Ni₉Ga₂Sb (space group P4/mmm) by r²SCAN + spin-orbit coupling -> MAE density -0.054 MJ/m³, magnetic anisotropy energy (MAE) -0.0058 meV per magnetic atom
HfTi₂ (space group P6/mmm) by r²SCAN -> Ti–Ti nearest-neighbor distance 2.74 angstrom, Hf–Hf nearest-neighbor distance 2.95 angstrom
Nb₁₄IrGa (space group Cmmm) by r²SCAN -> V_zz at the Ga nucleus 6.59 ×10²¹ V/m², electric field gradient asymmetry η at the gallium nucleus 0.18, absolute value of the nuclear quadrupole coupling constant of gallium 27.2 MHz, highest Ga NQR frequency 13.7 MHz
Mg₃Ag₁₂In (space group P4/mmm) by r²SCAN -> reflectance trough wavelength 460 nm, R_min at the reflectivity dip 58 %
Pb₆LaO₇Cl (space group C2/m) by r²SCAN+rVV10 -> V_zz at the La nucleus 5.68 ×10²¹ V/m², electric field gradient asymmetry η at the lanthanum nucleus 0.35, absolute value of the nuclear quadrupole coupling constant of lanthanum 28.3 MHz, highest La NQR frequency 5.99 MHz, V_zz at the Cl nucleus -0.51 ×10²¹ V/m², electric field gradient asymmetry η at the chlorine nucleus 0.81
Cs₃PbF₆ (space group P2₁/c) by r²SCAN -> F 2p electron count per atom (filled states) 5.7, mean energy of the filled fluorine 2p states measured from the valence band edge -3.39 eV
AgAl11O17 (space group Ama2) by r²SCAN -> E above hull 43 meV/atom, crystal binding energy relative to isolated atoms 6.24 eV/atom, D_calc 3.67 g/cm^3
Mg₂IrZn₆ (space group P4₂/mnm) by r²SCAN -> unscreened plasma frequency 5.52 eV, v_F,rms 8.07 ×10⁵ m/s, interconnect figure of merit ρλ 13.7 ×10⁻¹⁶ Ω m², minimum plasma energy ħω_p 5.25 eV, largest principal value of ω_p 6.03 eV, ρ × λ (best axis) 12.1 ×10⁻¹⁶ Ω m²
WFe₂B₄ (space group Immm) by r²SCAN -> volume-specific absorption cross-section σ_abs/V of a small sphere in H₂O (400–700 nm) 12 μm²/μm³, volume-specific absorption cross-section σ_abs/V of a small sphere in H₂O (700–1350 nm) 4.6 μm²/μm³
Mg₄NiIr (space group P4/mmm) by r²SCAN -> nearest-neighbour Mg–Ir distance 2.65 angstrom, nearest-neighbour Mg–Ni distance 2.65 angstrom
Sr₂PdAuAl₄ (space group Amm2) by r²SCAN -> N_4d(E_F) of Sr in states/(eV·Sr atom) 0.50, N_4d(E_F) of Pd in states/(eV·Pd atom) 0.14, N_5d(E_F) of Au in states/(eV·Au atom) 0.073, N_3p(E_F) of Al in states/(eV·Al atom) 0.41
Ca2Co3As4 (space group P-4m2) by r²SCAN -> Co 3d electron count per atom (filled states) 8.0, occupied Co 3d band center relative to the Fermi level -1.89 eV, As 4s electron count per atom (filled states) 1.7, occupied As 4s band center relative to the Fermi level -11.63 eV, As 4p electron count per atom (filled states) 3.9, occupied As 4p band center relative to the Fermi level -3.85 eV